CTa2, film, in (11-20) orientation,, about 8 Å thick, with Cr for the outermost Ta by LDA => work function φ 4.5 eV
Zr3Cu4Si4 (zirconium copper silicide) [C2/m], W on the Zr site (W_Zr) (12-fold site), 1 in 9 by PBEsol => density of electronic states g(E) within roughly 0.4 eV on either side of the Fermi level 0.429 states/eV per atom
intermetallic Fe2PtNi [I-4m2] by HSE06 (remark: doubtful: it includes the strain energy of another functional's geometry) => heat of formation -0.3 eV atom⁻¹
InNiSb (indium nickel antimonide) [F-43m], (110) surface, 6.6 Å film by PBEsol => specific surface energy 0.8 J/m^2
BeCdSe2 (beryllium cadmium selenide) [Pmc21], (010) surface, 7.0 Å film by SCAN+rVV10 => ionisation energy 5.8 eV
BaAgCuSb2 (barium silver copper antimonide) [P4/nmm], (100) surface, 4.7 Å film by PBEsol => specific surface energy 0.7 J/m^2
BaVS3 (barium vanadium sulfide) [C2221], (110) surface, 11.4 Å film by HSE06 => calculated band gap 1.9 eV
CaPtH4 (calcium platinum hydride), film, in (001) orientation,, about 10 Å thick (on the ordered crystal's own axes), with Br for the outermost H by r2SCAN => density of electronic states g(E) within roughly 0.2 eV on either side of the Fermi level 0.202 states/eV per atom
intermetallic Mg2YAg [Imm2] by PBEsol => mean atomic volume 22 Å^3/atom
ordered Sn0.5Ge0.5O2 [Pmmm], (001) surface, 9.8 Å film by SCAN => ionisation energy 7.0 eV
intermetallic Ca2Ir2InSn3 [Cm], (010) surface, 10.8 Å film by SOGGA => work function φ 4.0 eV
Fe4CoPt2Ni [P4mm], (110) surface, 9.4 Å film by HSE06 => calculated band gap 0.0 eV
MgCd4SeTe4 [Cm], (010) surface, 6.8 Å film by HSE06 => E_vac − E_CBM 3.5 eV
In3N2P [Cmc21] by PBEsol => density of electronic states g(E) within roughly 0.4 eV on either side of the Fermi level 0.062 states/eV per atom
rock-salt PbPo, (001) surface, 16.4 Å film by TASK => E_vac − E_CBM 3.3 eV
intermetallic MoRu2Al, film, in (110) orientation,, about 8 Å thick, with Co for the outermost Ru by PBEsol => magnetization M 0.1 μB/atom
TiVC [R3m], (11-20) surface, 7.5 Å film by PET-OMAD-S (machine-learned potential) => specific surface energy 3.2 J/m^2
intermetallic HfFe5 [F-43m], neutral vacancy on the Hf sublattice (V_Hf), 24-atom cell, Fe-rich by MACE-MPA-0 (machine-learned potential) => energy of formation 3.8 eV
Bi5Se8 (bismuth selenide) [F-43m], (001) surface, 17.9 Å film by HISS => calculated band gap 0.0 eV
CaRh6As4 (calcium rhodium arsenide) [P-6m2], neutral vacancy on the As sublattice (V_As) (6-fold site), 33-atom cell, from the pure elements by PBEsol => energy of formation 2.9 eV
NaSrBO3 [C2/m] by PBEsol => bulk elastic modulus 79 GPa
Ca3Cu2O5 [Immm], F substituting for O (site 3 of 3), 20% F by HSE06 (remark: doubtful) => density of electronic states g(E) within roughly 0.4 eV on either side of the Fermi level 0.068 states/eV per atom
ULa2O6 (uranium lanthanum oxide) [P-3m1], (11-20) surface, 7.8 Å film by SevenNet-0 (machine-learned potential) => specific surface energy 0.7 J/m^2
Zr3Ti3Sn2Pb [P-62m] by HSE03+SOC => density of electronic states g(E) within roughly 0.4 eV on either side of the Fermi level 0.551 states/eV per atom
ScInZnSe3 (scandium indium zinc selenide) [P21/m], (100) surface, 14.6 Å film by sX-LDA => E_vac − E_CBM 3.8 eV
Mg2Nb2O7 [C2/m], (010) surface, 13.1 Å film by HSE06 => average distance from each atom to its closest neighbor 1.874 Å, vertical distance between the film's topmost and bottommost nuclei 11.93 Å, shortest interatomic distance d_min 1.808 Å
In4Ga3PAs6 [P1], neutral As interstitial (As_i), 28-atom cell by PBEsol => calculated E_LUMO − E_HOMO 0.000 eV
Ta2Se3 (tantalum selenide) [P21/m], (110) surface, 5.9 Å film by MACE-MPA-0 (machine-learned potential) => specific surface energy 0.3 J/m^2
intermetallic TiCoAl [Cmcm], (001) surface, 4.0 Å film by optB86b-vdW => work function φ 4.2 eV
ordered Ge0.75Si0.25 [P-1], neutral vacancy on the Ge sublattice (V_Ge) (site 2 of 6), 32-atom cell, Si-rich by MACE-MPA-0 (machine-learned potential) => energy of formation 1.8 eV
β-SeO2 [Pmc21], Cr substituting for Se (site 2 of 2), 1 in 8 by GW (G0W0 from r2SCAN) => calculated largest energy gap near the Fermi level 3.767 eV, calculated E_LUMO − E_HOMO 3.767 eV
LiFeTi2O6 [R3], neutral O vacancy (site 1 of 2), 40-atom cell, from the pure elements by r2SCAN+rVV10 (remark: not the ground state; doubtful: it includes the strain energy of another functional's geometry) => energy of formation 4.7 eV